Simulation summary

Within rev-vdW-DF2, Mo(PF3)5 on O-precovered Mo(110) (6.8 O/nm²) (in-plane cell area 1.75 nm²) (remark: this method missed its lab check on clean surfaces; a bond is so stretched that an adsorbate may be little more than its pieces) is found to have a formation energy (reference phases: Mo(s), HF(g), PH3(g), H2(g)) of -10.04 eV.
extra O atom at an interstitial site near the amorphous ZrO2/amorphous Al2O3 interface (0.2 Å into the amorphous Al2O3 from interface 2, bonded to 1 Al + 1 O + 2 Zr at charge 0, bonded to 1 Al + 2 Zr at charge -2, Fermi level at the VBM of amorphous ZrO2, against O2 molecules) was studied in HISS (remark: one site in one model; not converged with the cell's size; not checked against measurements), where its ΔHf (q = -2) equals 5.91 eV.
the Si-terminated HfSi(210) slab (bulk axes b < c < a) with adsorbed cyclic CH(SiCl)CHCHCHCH was studied in RPBE//rev-vdW-DF2 (remark: the same calculation in rev-vdW-DF2 missed its lab check), where its reaction energy of formation from gaseous HCl, SiH4, CH4 and H2 equals 5.40 eV.
a near-interface H_i at the GaN(1-100)/Si3N4 interface (2.2 Å into the GaN from interface 2, bonded to 1 N at charge +1, bonded to 3 Ga at charge -1, Fermi level at the VBM of GaN, against H2 molecules) was studied in r2SCAN (remark: one site in one model; not checked against measurements), where its ΔHf (q = -1) equals 4.14 eV.
Within RPBE//rev-vdW-DF2, SiH3SiH2SiH2/CoSi2(111) (Si termination, CO precoverage 3.6 nm⁻²) (in-plane cell area 1.12 nm²) (remark: the same calculation in rev-vdW-DF2 missed its lab check on clean surfaces) is found to have a formation energy w.r.t. SiH4(g) + H2(g) of 0.37 eV.
Al_Si near the SiO2/Al0.25Ga0.75N polar-face interfaces (3.7 Å into the amorphous SiO2 from interface 1, the metal face, (0001), of Al0.25Ga0.75N against SiO2, at a site bonded to 4 O, Fermi level at the VBM of Al0.25Ga0.75N, against fcc Al and Si) was studied in HISS (remark: one site in one model; a hybrid's energy for a metal is a doubtful reference; not checked against measurements), where its ΔHf (q = -1) equals 3.61 eV.
oxygen interstitial (O_i) in amorphous In-Ga oxide with In:Ga = 1:1 (site hosting a peroxo group at defect charge 0, one O neighboring Ga at 1.90 Å and In at 2.18 and 2.53 Å, its partner In at 2.13 and 2.43 Å, Fermi level at the bottom of the conduction band, with respect to 1/2 O2) was studied in HISS (remark: a learned potential made the glass; not checked against measurements, and a related check on crystals missed; a single hole may be bound too weakly; one site in one model; a lower form of another sort isn't counted), where its charged-state formation energy (q = -1) equals 0.16 eV.
a vacant O site near the interface of the HfO2/SiO2 stack on the (001) face of Si (0.4 Å into the amorphous SiO2 from interface 3, the second interface of SiO2 with HfO2, at a site bonded to 2 Hf + 1 Si, Fermi level at the VBM of Si, against O2 molecules) was studied in r2SCAN (remark: one site in one model; not converged with the cell's size; not checked against measurements), where its ΔHf (q = +2) equals 6.64 eV.
NH2NH(ads) on Rh(111) at a preadsorbed hfac coverage of 1.3 nm⁻² (1.57 nm² cell, hfac: hexafluoroacetylacetonate) was studied in optB88-vdW//rev-vdW-DF2 (remark: the same calculation in rev-vdW-DF2 missed its lab check on clean surfaces), where its formation energy w.r.t. NH3(g) + H2(g) equals 0.11 eV.
Within HSE06, substitutional Ga on an Al site near the amorphous Al2O3/amorphous InGa3Zn2O8 interface (5.1 Å into the amorphous Al2O3 from interface 1, at a site bonded to 6 O, Fermi level at the VBM of amorphous InGa3Zn2O8, against α-Ga and fcc Al) (remark: one site in one model; a hybrid's energy for a metal is a doubtful reference; not checked against measurements) is found to have a ΔHf (q = +1) of 2.19 eV and a ΔHf (q = 0) of 3.18 eV.
Within r2SCAN+rVV10//rev-vdW-DF2, CHCHC adsorbed on Al-terminated NiAl(100) (remark: the same calculation in rev-vdW-DF2 missed its lab check) is found to have a formation energy w.r.t. CH4(g) + H2(g) of 3.64 eV.
cyclo[C(CHCH)CHCHCHCH] adsorbed on Ni/Si-terminated NiSi(010) (axes b < a < c) was studied in RPBE//rev-vdW-DF2 (remark: the same calculation in rev-vdW-DF2 missed its lab check), where its formation energy w.r.t. CH4(g) + H2(g) equals 9.02 eV.
Within HISS, Ga on Si's site near the interface of Si3N4 on the polar faces of Al0.25Ga0.75N (0.8 Å into the amorphous Si3N4 from interface 2, the N face, (000-1), of Al0.25Ga0.75N against Si3N4, at a site bonded to 4 N, Fermi level at the VBM of Al0.25Ga0.75N, against α-Ga and Si) (remark: one site in one model; a hybrid's energy for a metal is a doubtful reference; not checked against measurements) is found to have a ΔHf (q = 0) of 3.48 eV and a ΔHf (q = -1) of 4.92 eV.
Within r2SCAN, interstitial-type Si defect near the boundary of a SiO2 layer on Si3N4 (2.3 Å into the amorphous Si3N4 from interface 1, bonded to 2 N at charge +2, bonded to 1 N + 3 Si at charge -2, Fermi level at the VBM of amorphous Si3N4, against Si) (remark: one site in one model; its rebonding leaves an atom further out short of a bond; not checked against measurements) is found to have a ΔHf (q = +1) of 0.50 eV.
CH2 adsorbed on Al/Cu-terminated η2-CuAl(001) (axes b < c < a) was studied in rev-vdW-DF2 (remark: this method missed its lab check), where its formation energy w.r.t. CH4(g) + H2(g) equals 0.68 eV.
Within optB88-vdW//rev-vdW-DF2, CH3CHI adsorbed on Ru(0001) precovered with 9.8 O per nm² (1.02 nm² cell) (remark: the same calculation in rev-vdW-DF2 missed its lab check on clean surfaces) is found to have a ΔE_form with CH4, HI and H2 gases as the energy reference of 0.75 eV and a change in E_ads with respect to the pristine surface (positive = less strongly bound) of -1.25 eV.
Ge_i near the HfO2/SiO2/Si0.75Ge0.25(001) interface (Si0.75Ge0.25 strained to Si) (1.4 Å into the amorphous SiO2 from interface 4, the lower (001) face of Si0.75Ge0.25 against SiO2, bonded to 3 O at charge +2, bonded to 1 H + 1 O + 2 Si at charge 0, Fermi level at the VBM of Si0.75Ge0.25, against Ge) was studied in HSE06 (remark: one site in one model; the defect moves or rebonds away from this site; not converged with the cell's size; not checked against measurements), where its ΔHf (q = 0) equals 0.57 eV.
Al(C2H5)(MeCp) adsorbed on Al-terminated D023-ZrAl3(110) was studied in r2SCAN+rVV10//rev-vdW-DF2 (remark: the same calculation in rev-vdW-DF2 missed its lab check; some starts fell apart, so it may be short-lived), where its formation energy referenced to solid Al and gas-phase CH4 and H2 equals 7.33 eV.
N(CH3)2 adsorbate on RuSi(110) in the CsCl structure, terminated by both Ru and Si, carrying 6.2 preadsorbed C per nm² (in-plane cell area 0.97 nm²) was studied in r2SCAN+rVV10//rev-vdW-DF2 (remark: the same calculation in rev-vdW-DF2 missed its lab check on clean surfaces; the surface itself rearranges; may include a further rebuilding of the surface), where its ΔE_form with CH4, NH3 and H2 gases as the energy reference equals 0.60 eV and its change in E_ads with respect to the pristine surface (positive = less strongly bound) equals -1.11 eV.
Within optB88-vdW//rev-vdW-DF2, AlH(Me-amd) adsorbed on Al-terminated Ni2Al3(10-11) (Me-amd: N,N'-dimethylacetamidinate) (remark: the same calculation in rev-vdW-DF2 missed its lab check) is found to have a formation energy (reference phases: Al(s), CH4(g), NH3(g), H2(g)) of 1.27 eV.
Within HSE06, interstitial oxygen near the interface of an Al2O3 layer on As-terminated In0.5Ga0.5As(001) (3.1 Å into the In0.5Ga0.5As from interface 1, the upper As-terminated (001) face of In0.5Ga0.5As against Al2O3, bonded to 1 As + 1 Ga at charge 0, bonded to 1 Al + 1 Ga at charge -2, Fermi level at the VBM of In0.5Ga0.5As, against O2 molecules) (remark: one site in one model; not checked against measurements) is found to have a ΔHf (q = 0) of -1.36 eV.
Within HSE06, interstitial O in amorphous In-Ga-Zn oxide (In:Ga:Zn = 2:3:1) (at a site where it rests at charge 0 as a peroxide ion, with O bonded to Ga at 2.09 Å, In at 2.26 Å, In at 2.42 Å, and O bonded to In at 2.18 Å, In at 2.28 Å, Fermi level at the conduction band minimum, against ½O2) (remark: a learned potential made the glass; not checked against measurements, and a related check on crystals missed; one site in one model) is found to have a charged-state formation energy (q = 0) of 0.93 eV.
Within HISS, a near-interface V_As in a pseudomorphic Al0.25Ga0.75As/GaAs(001) heterostructure (2.1 Å into the Al0.25Ga0.75As from interface 1, at a site bonded to 1 Al + 3 Ga, Fermi level at the VBM of GaAs, against grey As) (remark: one site in one model; not checked against measurements) is found to have a ΔHf (q = +3) of 3.26 eV, a ΔHf (q = +2) of 3.47 eV, a ΔHf (q = +1) of 3.47 eV and a ΔHf (q = 0) of 4.42 eV.
Si on C's site near the interface of Al2O3 on 4H-SiC(0001) (0.5 Å into the 4H-SiC from interface 2, the C face, (000-1), of 4H-SiC against Al2O3, at a site bonded to 1 O + 3 Si, Fermi level at the VBM of 4H-SiC, against Si and graphite) was studied in r2SCAN (remark: one site in one model; involves a charge that breaks a bond of the interface's own; not checked against measurements), where its ΔHf (q = -2) equals 3.09 eV.
F on O's site in amorphous Ga-Zn oxide (Ga:Zn = 2:1) (at an O site originally bonded to Ga at 1.84 Å, Ga at 1.88 Å, Zn at 1.96 Å, Fermi level at the conduction band minimum, against ½F2 and ½O2) was studied in HISS (remark: a learned potential made the glass; not checked against measurements; one site in one model), where its charged-state formation energy (q = -1) equals 0.50 eV.
A neutral Si vacancy in TiSi2 (space group Cmcm) was studied in RPBE on r2SCAN geometries (remark: not checked against measurements), where its E_f (bulk Si reference) equals 0.69 eV.
Sn on Si's site near the interface of SiO2 on Si0.75Ge0.25(001) strained to Si (1.1 Å into the amorphous SiO2 from interface 1, at a site bonded to 4 O, Fermi level at the VBM of Si0.75Ge0.25, against grey Sn and Si) was studied in HISS (remark: one site in one model; a hybrid's energy for a metal is a doubtful reference; not checked against measurements), where its ΔHf (q = 0) equals 4.52 eV, its ΔHf (q = -1) equals 6.67 eV and its ΔHf (q = -2) equals 7.67 eV.
Within r2SCAN+rVV10//rev-vdW-DF2, the CH3C(CH3)CH3 adsorbate on the Al/Ru-terminated RuAl(110) facet (remark: the same calculation in rev-vdW-DF2 missed its lab check; some starts fell apart, so it may be short-lived; the slab's lower magnetic state isn't used) is found to have a formation energy w.r.t. CH4(g) + H2(g) of 2.30 eV.
Within HSE06 (relaxed in HSE06), interstitial O in amorphous In-Ga oxide (In:Ga = 2:1) (at a site where it rests at charge 0 as a peroxide ion, with O bonded to Ga at 2.07 Å, In at 2.31 Å, In at 2.55 Å, and O bonded to In at 2.14 Å, In at 2.19 Å, Fermi level at the conduction band minimum, against ½O2) (remark: a learned potential made the glass; not checked against measurements, and a related check on crystals missed; one site in one model) is found to have a charged-state formation energy (q = -1) of 0.48 eV and a charged-state formation energy (q = -2) of -0.80 eV.
Within r2SCAN+rVV10//rev-vdW-DF2, the Al(acac) adsorbate on the (111) face of Pt (acac: acetylacetonate) (remark: the same calculation in rev-vdW-DF2 missed its lab check) is found to have a formation energy (reference phases: Al(s), CH4(g), H2O(g), H2(g)) of 1.44 eV.
Within r2SCAN, extra C atom at an interstitial site near the amorphous HfO2/amorphous InGaZn4O7 interface (4.5 Å into the amorphous InGaZn4O7 from interface 2, bonded to 3 O at charge +4, bonded to 1 Ga + 2 O at charge +2, Fermi level at the VBM of amorphous InGaZn4O7, against graphite) (remark: one site in one model; includes a wider rearrangement of the stack; the defect moves or rebonds away from this site; not converged with the cell's size; not checked against measurements) is found to have a ΔHf (q = +3) of -2.48 eV.
Within r2SCAN, interstitial H near the interface of pseudomorphic Al0.5Ga0.5N on GaN(0001) (5.1 Å into the GaN from interface 2, the N face, (000-1), of GaN against Al0.5Ga0.5N, bonded to 1 N at charge +1, bonded to 3 Ga at charge -1, Fermi level at the VBM of GaN, against H2 molecules) (remark: one site in one model; its depth differs with its charge; not checked against measurements) is found to have a ΔHf (q = +1) of -0.19 eV.